## Zn2AlPN4 (space group I-4)
HSE06 hybrid DFT results
n-type Fermi surface complexity factor Nv*K* from HSE06: 1.6
smallest principal electron effective mass (HSE06): 0.36 m_e
HSE06 electron effective mass along the heaviest direction: 0.51 m_e
smallest HSE06 direct gap between the first and second conduction bands near the band edge: 0.02 eV
assured electron complexity factor (HSE06): 1.6
assured electron density-of-states effective mass (HSE06): 0.54 m_e

## CaGe₄O₉ (space group C2)
HSE06 hybrid DFT results
n-type Fermi surface complexity factor Nv*K* from HSE06: 1
smallest principal electron effective mass (HSE06): 0.34 m_e
HSE06 electron effective mass along the heaviest direction: 0.39 m_e
smallest HSE06 direct gap between the first and second conduction bands near the band edge: 2.99 eV
assured electron complexity factor (HSE06): 1
assured electron density-of-states effective mass (HSE06): 0.37 m_e

## gamma-silicon nitride (space group Fd3̄m)
HSE06 hybrid DFT results
n-type Fermi surface complexity factor Nv*K* from HSE06: 2.3
smallest principal electron effective mass (HSE06): 0.40 m_e
HSE06 electron effective mass along the heaviest direction: 0.40 m_e
smallest HSE06 direct gap between the first and second conduction bands near the band edge: 0.01 eV
assured electron complexity factor (HSE06): 2.3
assured electron density-of-states effective mass (HSE06): 0.69 m_e

## CdGeN2 (space group Pna21)
HSE06 hybrid DFT results
n-type Fermi surface complexity factor Nv*K* from HSE06: 1
smallest principal electron effective mass (HSE06): 0.19 m_e
HSE06 electron effective mass along the heaviest direction: 0.20 m_e
assured electron complexity factor (HSE06): 1
assured electron density-of-states effective mass (HSE06): 0.19 m_e
minimum vertical separation between the two lowest conduction bands near the CBM (HSE06, up to 5 eV): 3.02 eV

## RaCaTi2O6 (space group P4/mmm)
HSE06 hybrid DFT results
n-type Fermi surface complexity factor Nv*K* from HSE06: 4.1
smallest principal electron effective mass (HSE06): 0.71 m_e
HSE06 electron effective mass along the heaviest direction: 0.73 m_e
smallest HSE06 direct gap between the first and second conduction bands near the band edge: 0.00 eV
assured electron complexity factor (HSE06): 4.1
assured electron density-of-states effective mass (HSE06): 1.83 m_e

## Mg₂WO₅ (space group Cmcm)
HSE06 hybrid DFT results
n-type Fermi surface complexity factor Nv*K* from HSE06: 1.1
smallest principal electron effective mass (HSE06): 0.83 m_e
HSE06 electron effective mass along the heaviest direction: 2.48 m_e
smallest HSE06 direct gap between the first and second conduction bands near the band edge: 0.11 eV
assured electron complexity factor (HSE06): 1.1
assured electron density-of-states effective mass (HSE06): 1.54 m_e

## strontium selenite (space group P2₁/m)
HSE06 hybrid DFT results
n-type Fermi surface complexity factor Nv*K* from HSE06: 2.1
smallest principal electron effective mass (HSE06): 1.13 m_e
HSE06 electron effective mass along the heaviest direction: 3.97 m_e
smallest HSE06 direct gap between the first and second conduction bands near the band edge: 0.52 eV
assured electron complexity factor (HSE06): 2.1
assured electron density-of-states effective mass (HSE06): 2.55 m_e

## perovskite barium stannate
HSE06 hybrid DFT results
n-type Fermi surface complexity factor Nv*K* from HSE06: 1
smallest principal electron effective mass (HSE06): 0.21 m_e
HSE06 electron effective mass along the heaviest direction: 0.21 m_e
assured electron complexity factor (HSE06): 1
assured electron density-of-states effective mass (HSE06): 0.20 m_e
minimum vertical separation between the two lowest conduction bands near the CBM (HSE06, up to 5 eV): 4.01 eV